Calculated properties

* Sb2Se (Cmm2, orthorhombic): r²SCAN+rVV10 ρλ along the worst axis 29.9 ×10⁻¹⁶ Ω m²
* BaYNi2P2 (P-3m1): r²SCAN L* 69, a* value 11, color parameter b* 11, chroma C* 15